{"compound": "Cu₂Nb₄O₁₁", "space_group": "Cc, no. 9", "system": "(1 1 -1) surface", "method": "r2SCAN+U", "surface energy σ [J m⁻²]": 0.9}
{"compound": "AgCuSc₂Te₄", "space_group": "P3m1, no. 156", "system": "temperature: 900, bands: hse06, carriers: electrons, doping: 19", "method": "perturbation theory (r2SCAN)", "electronic relative permittivity ε_el provided to AMSET": 11.6}
{"compound": "double perovskite tricalcium tungstate", "method": "r2SCAN+U", "net magnetic moment μ [μB/atom]": 0.0}
{"compound": "CsRb₄SnP₃", "space_group": "P2₁/c, no. 14", "method": "r2SCAN+rVV10", "modulus of rigidity [GPa]": 10, "Young's modulus E [GPa]": 26}
{"compound": "ScZr₄C₄O", "space_group": "I4/mmm, no. 139", "method": "DFT (r2SCAN)", "volume per atom [Å3/atom]": 13}
{"compound": "2H-MoSe2", "space_group": "P63/mmc", "method": "r2SCAN+D4", "ρ_calc [g/cc]": 6.68, "energy relative to competing phases [meV/atom]": -235, "expt.": "density = 6.9 g/cm³ (2H)"}
{"compound": "Ba₄Pd", "space_group": "I4/mmm, no. 139", "method": "r2SCAN+rVV10", "calculated E_g [eV]": 0.0}
{"compound": "Rh2B", "space_group": "Fm-3m", "method": "DFT-PBEsol", "ΔH_f [eV/atom]": -0.1}